First-principles data

Compound  Symmetry  Case  Theory  r2SCAN molecular adsorption energy of N$_2$ [eV]
Nd$_5$CSe$_4$  No. 87  (001) facet  r2SCAN  -0.86
CoGeAs  No. 31  (110) facet  r2SCAN  -0.66
GaRhBa$_2$  No. 160  (0001) facet  r2SCAN  -0.34
Y$_2$Ge  No. 189  (10$\bar{1}$0) facet  r2SCAN  -3.67
Ti$_4$GaN$_3$  No. 194  (10$\bar{1}$0) facet  r2SCAN  -0.82
FeMnB$_3$  No. 63  (131) facet  r2SCAN  -0.34
BeIr  No. 221  (110) facet  r2SCAN  -0.73
EuSi  Cmcm  (010) surface  r2SCAN  -0.57
Fe5Co3  Im-3m  (110) surface  r2SCAN  -0.66
Bi$_3$Cd$_2$Sr$_2$  No. 12  (100) facet  r2SCAN  -0.32
TiP$_2$  No. 62  (210) facet  r2SCAN  -0.62